LDA predicts that anatase TiO<sub>2</sub>:In,P (1 In and 1 P at Ti sites, 16-formula-unit cell) (zero-stress geometry in Pm, lowest-energy atomic arrangement found, directions of the perfect anatase cell, taking a ≤ b) (remark: the same calculation in PBEsol on the r2SCAN+rVV10 structure missed its lab check) has a high-frequency dielectric constant along a of 6.57, an ε^∞_bb of 6.15 and an ε<sub>∞</sub> along c of 5.69. PBEsol gives perovskite-phase SrHfO<sub>3</sub> with Sn occupying 2 of the Hf sites in 8 formula units (one quasi-random atomic arrangement, vanishing stress tensor, symmetry P21/m, pseudo-cubic axes a, b, c from shortest to longest) (remark: the same calculation in PBEsol on the r2SCAN+rVV10 structure missed its lab check) a high-frequency dielectric constant along a of 4.37, an ε^∞_bb of 4.41 and an ε<sub>∞</sub> along c of 4.41. PBEsol on r²SCAN+rVV10 geometries predicts that a rock-salt MgO supercell with 8 of its 16 Mg atoms replaced by Be (lowest-energy configuration found, zero stress, space group I41/a, pseudocubic axes with a ≤ b ≤ c) (remark: this method missed its lab check; the rock-salt cell is probably only metastable; the rock-salt cell is far from its ideal form) has a high-frequency dielectric constant along a of 3.01, an ε^∞_bb of 2.99 and an ε<sub>∞</sub> along c of 2.99. PBEsol on r²SCAN+rVV10 geometries predicts that rock-salt MgO with 4 Sc for Mg and 2 Mg vacancies in 16 formula units (lowest arrangement found, stress-free, space group C2/m, pseudocubic axes a ≤ b ≤ c) (remark: this method missed its lab check) has a high-frequency dielectric constant along a of 3.67, an ε^∞_bb of 3.67 and an ε<sub>∞</sub> along c of 3.68. PBEsol gives perovskite-phase BaZrO<sub>3</sub> with Hf occupying 4 of the Zr sites in 8 formula units (one quasi-random atomic arrangement, vanishing stress tensor, symmetry P2/m, pseudo-cubic axes a, b, c from shortest to longest) (remark: the same calculation in PBEsol on the r2SCAN+rVV10 structure missed its lab check; its symmetry isn't settled) a high-frequency dielectric constant along a of 4.83, an ε^∞_bb of 4.83 and an ε<sub>∞</sub> along c of 4.86. LDA predicts that (Ga + Cl)-doped rutile TiO<sub>2</sub> (16-f.u. cell, 1 Ti replaced with Ga, 1 O replaced with Cl) (minimum-energy configuration among those examined, no residual stress, sp. gr. Cm, rutile parent-cell axes (a ≤ b)) (remark: the same calculation in PBEsol on the r2SCAN+rVV10 structure missed its lab check; the rutile cell can't hold a distortion that may lower it) has a high-frequency dielectric constant along a of 6.86, an ε^∞_bb of 6.86 and an ε<sub>∞</sub> along c of 8.29. PBEsol on r²SCAN+rVV10 geometries gives anatase TiO<sub>2</sub>:B,Ta (1 B and 1 Ta at Ti sites, 16-formula-unit cell) (stress-free P1 structure, lowest-energy arrangement identified, parent anatase axes, a ≤ b) (remark: this method missed its lab check) a high-frequency dielectric constant along a of 6.34, an ε^∞_bb of 6.50 and an ε<sub>∞</sub> along c of 5.94. PBEsol predicts that a perovskite BaZrO<sub>3</sub> supercell of 8 formula units with 1 Zr replaced by In and 1 H added interstitially (most stable configuration found, stress-free, Pm symmetry, pseudocubic setting (a ≤ b ≤ c)) (remark: the same calculation in PBEsol on the r2SCAN+rVV10 structure missed its lab check) has a high-frequency dielectric constant along a of 4.83, an ε^∞_bb of 4.78 and an ε<sub>∞</sub> along c of 4.89. PBEsol predicts that the Ruddlesden-Popper phase Sr<sub>4</sub>Sn<sub>3</sub>O<sub>10</sub> (fully relaxed, space group P21/c, axes of the ideal Ruddlesden-Popper cell with a ≤ b) (remark: the same calculation in PBEsol on the r2SCAN+rVV10 structure missed its lab check; the Ruddlesden-Popper cell can't hold tilts that may lower it) has a high-frequency dielectric constant along a of 4.27, an ε^∞_bb of 4.27 and an ε<sub>∞</sub> along c of 4.24. PBEsol gives perovskite (SrTiO<sub>3</sub>)_8 containing 6 Sr-site Ca and 6 Ti-site Hf (one quasirandom arrangement, vanishing stress tensor, sp. gr. P1, pseudocubic directions labeled so that a ≤ b ≤ c) (remark: the same calculation in PBEsol on the r2SCAN+rVV10 structure missed its lab check) a high-frequency dielectric constant along a of 4.74, an ε^∞_bb of 4.79 and an ε<sub>∞</sub> along c of 4.69. LDA gives anatase TiO2 with 3 Sb for Ti and 1 Li for Ti in 16 formula units (lowest arrangement found, stress-free, space group C2, the ideal anatase cell's axes a ≤ b) (remark: the same calculation in PBEsol on the r2SCAN+rVV10 structure missed its lab check) a high-frequency dielectric constant along a of 5.78, an ε^∞_bb of 5.78 and an ε<sub>∞</sub> along c of 5.55. PBEsol predicts that perovskite (SrZrO<sub>3</sub>)_8 containing 1 Zr-site Ga and 1 O-site F (most stable configuration found, fully relaxed, P1 symmetry, pseudocubic a ≤ b ≤ c) (remark: the same calculation in PBEsol on the r2SCAN+rVV10 structure missed its lab check) has a high-frequency dielectric constant along a of 4.56, an ε^∞_bb of 4.57 and an ε<sub>∞</sub> along c of 4.46. LDA predicts that SrZrO<sub>3</sub> (perovskite, 8 f.u.) with 1 Zn-for-Zr and 2 Ta-for-Zr substitutions (lowest-energy configuration found, zero stress, space group P-1, pseudocubic axes with a ≤ b ≤ c) (remark: the same calculation in PBEsol on the r2SCAN+rVV10 structure missed its lab check) has a high-frequency dielectric constant along a of 4.72, an ε^∞_bb of 4.70 and an ε<sub>∞</sub> along c of 4.71. PBEsol on r²SCAN+rVV10 geometries gives perovskite BaTiO3 with 1 Sc for Ti and 1 F for O in 8 formula units (lowest arrangement found, stress-free, space group Cm, pseudocubic axes a ≤ b ≤ c) (remark: this method missed its lab check) a high-frequency dielectric constant along a of 5.71, an ε^∞_bb of 5.71 and an ε<sub>∞</sub> along c of 5.33. LDA predicts that anatase TiO<sub>2</sub>:V,N (1 V replacing Ti, 1 N replacing O, 16-formula-unit cell) (zero-stress geometry in Pm, lowest-energy atomic arrangement found, directions of the perfect anatase cell, taking a ≤ b) (remark: the same calculation in PBEsol on the r2SCAN+rVV10 structure missed its lab check) has a high-frequency dielectric constant along a of 7.07, an ε^∞_bb of 7.01 and an ε<sub>∞</sub> along c of 6.48. PBEsol gives rock-salt MgO with 1 Hf in place of Mg and 1 vacant Mg site in a 16 f.u. cell (lowest-energy configuration found, zero stress, space group I4/mmm, pseudocubic axes with a ≤ b ≤ c) (remark: the same calculation in PBEsol on the r2SCAN+rVV10 structure missed its lab check) a high-frequency dielectric constant along a of 3.31, an ε^∞_bb of 3.31 and an ε<sub>∞</sub> along c of 3.31. PBEsol predicts that perovskite BaTiO3 with 1 Al for Ti and 1 interstitial H in 8 formula units (lowest arrangement found, stress-free, space group P1, pseudocubic axes a ≤ b ≤ c) (remark: the same calculation in PBEsol on the r2SCAN+rVV10 structure missed its lab check) has a high-frequency dielectric constant along a of 5.93, an ε^∞_bb of 5.71 and an ε<sub>∞</sub> along c of 5.59. LDA predicts that rutile TiO2 with 1 Sb for Ti and 1 N for O in 16 formula units (lowest arrangement found, stress-free, space group Fmm2, the ideal rutile cell's axes a ≤ b) (remark: the same calculation in PBEsol on the r2SCAN+rVV10 structure missed its lab check) has a high-frequency dielectric constant along a of 7.21, an ε^∞_bb of 7.21 and an ε<sub>∞</sub> along c of 8.70. PBEsol on r²SCAN+rVV10 geometries gives (La, Sc) co-doped Ruddlesden-Popper Sr<sub>4</sub>Ti<sub>3</sub>O<sub>10</sub> (2 La on Sr sites and 2 Sc on Ti sites per 2 formula units) (lowest-energy arrangement among those sampled, no residual stress, space group P1, a ≤ b on the ideal Ruddlesden-Popper lattice) (remark: this method missed its lab check; the Ruddlesden-Popper cell can't hold tilts that may lower it) a high-frequency dielectric constant along a of 5.28, an ε^∞_bb of 5.29 and an ε<sub>∞</sub> along c of 5.16. PBEsol predicts that 8-formula-unit perovskite SrHfO<sub>3</sub> cell containing 2 K substituted for Sr and 1 vacant O site (most stable configuration found, stress-free, Pm symmetry, pseudocubic setting (a ≤ b ≤ c)) (remark: the same calculation in PBEsol on the r2SCAN+rVV10 structure missed its lab check) has a high-frequency dielectric constant along a of 4.30, an ε^∞_bb of 4.36 and an ε<sub>∞</sub> along c of 4.28.